First-principles data

At the DFT-PBEsol level, a neutral sodium vacancy (VNa) in C15 NaAu2 (Na-rich environment, 24 atoms per supercell) (remark: doubtful: it includes the strain energy of another functional's geometry) shows an energy of formation of 1.76 eV.
According to DFT-r2SCAN, a neutral aluminum vacancy (VAl) (next to 10 Al, 1 Cu and 1 Ta) in Al10 Cu1 Ta1 in P-1 (36-atom supercell, elemental reference states) (remark: doubtful: it includes the strain energy of another functional's geometry) has an energy of formation of 0.62 eV.
According to DFT-r2SCAN, a neutral C vacancy in LaB4C2 in Amm2 (28-atom cell, from the pure elements) (remark: doubtful: it includes the strain energy of another functional's geometry) has an energy of formation of -0.15 eV.
At the DFT-PBEsol level, a neutral tellurium interstitial (Te_i) in ordered CdS0.5Te0.5 in R3m (28-atom supercell, elemental reference states) shows an energy of formation of 1.48 eV.
At the DFT-PBEsol level, a neutral gallium interstitial (Ga_i) in ordered Ga0.25Al0.75N in P3m1 (biaxially strained by +3% in the (0001) plane, supercell of 32 atoms, pure-element chemical potentials) shows an energy of formation of 8.33 eV.
At the DFT (LDA) level, a neutral cadmium vacancy (VCd) in Cd1 F6 Pt1 in R-3 (32-atom supercell, elemental reference states) (remark: doubtful: it includes the strain energy of another functional's geometry) shows an energy of formation of 6.25 eV.
According to DFT-PBEsol, a neutral Ni vacancy (site 1 of 3) in V13Ni3 in P4/mmm (32-atom cell, Ni-rich) has an energy of formation of 2.62 eV.
At the DFT-PBE level, a neutral Cd vacancy (site 1 of 2) in PbCd2Zn3Se6 in Cm (36-atom cell, from the pure elements) shows an energy of formation of 2.74 eV.